Simulation summary

* Bi₁₁MnO₁₁(SO₃)₆F in P1, triclinic: HSE06 calculated band-gap energy 3.28 eV
* Cs₃RbPtTe in Pmn2₁, orthorhombic: DD-r2SCANH with spin-orbit coupling calculated band-gap energy 2.95 eV
* Zn2Be3Si5N10 in Pc: r2SCAN calculated band-gap energy 5.27 eV
* LiCdGaS₃ in Cc, monoclinic: HSE06 calculated band-gap energy 3.50 eV
* NbCu₂Hg₂ in I4/mmm, tetragonal: r2SCAN calculated band-gap energy 0.00 eV
* Sr2Mg3Se5 in C2/m: r2SCAN+rVV10 calculated band-gap energy 2.85 eV
* Sr₂(AsO₄)Cl in Cmce, orthorhombic: HSE06 calculated band-gap energy 6.11 eV
* CuMg2AlTe4 in I-4: HSE06 calculated band-gap energy 2.57 eV
* Rb₅LaBi₄Te₁₀ in C2/m, monoclinic: r2SCAN+rVV10 calculated band-gap energy 1.77 eV
* Si₂C₂O in R3̄m, rhombohedral: r2SCAN calculated band-gap energy 2.22 eV
* SrLa₇Cr₄Ru₄O₂₄ in P1, triclinic: r2SCAN calculated band-gap energy 0.00 eV
* Cu₂AlBTe₄ in I4̄, tetragonal: HSE06 calculated band-gap energy 1.99 eV